Computed values

boron phosphide (BP), slab cut parallel to the (110) plane, about 10 Å thick by HSE06@PBE -> ionization energy 6.02 eV